We ran B3LYP-D4/C-PCM on the second transition state in the aqueous oxidation of the Ge-S bond of GeH2(OH)-SGeH3 (a cluster model of GeS2) by H2O2 (3 further explicit waters, etchant at 1 mol/L, multistep oxidation; at this point: 2 H transfers) and found that its length of the Ge–S bond to the leaving group is 2.400 angstrom and its magnitude of the unstable-mode frequency is 735 cm^-1.

We ran ωB97X-D3(BJ) on gaseous GeS⁻ (doublet, anion of: germanium monosulfide) and found that its distance between the germanium and sulfur atoms is 2.099 angstrom.

When gaseous Ge(SH)4 is calculated with PBE0-D3(BJ), the coordination bond length Ge-S, central atom to ligand is 2.213 angstrom, the intrinsic atomic orbital partial charge on the central germanium is 0.68 e and the net atomic charge of the central germanium atom by Bader partitioning is 1.50 e.